DFT results

Compound & Symmetry & Method & Mean distance from the Fr site to its 6 nearest neighbours [Å] \\
\hline
FrRbK$_2$Cl$_4$ & P2/m, no. 10 & HSE06 & 3.468 \\